Simulation summary

crystal  system  functional  remark  energy change on moving the solute from a substitutional site in bulk Cu to its most stable site on either fracture surface [eV]
Ag-doped Σ27(115)[1-10] STGB in fcc Cu  one impurity atom per 1.00 nm²  DFT (r2SCAN)  not checked against measurements  -0.80